First-principles data

La2Mg15Zn2 (R-3m)
functional: DFT-r2SCAN
electrons outside the atoms per formula unit: 13.28

hexagonal Ca7 Pd3 (P63mc)
functional: DFT-r2SCAN
electrons outside the atoms per formula unit: 0.10

monoclinic Au2 Ba8 Rh3 (C2/m)
functional: DFT-r2SCAN
electrons outside the atoms per formula unit: 0.08

trigonal N2 Sb3 Sr9 (P-3m1)
functional: r²SCAN+rVV10
electrons outside the atoms per formula unit: 0.82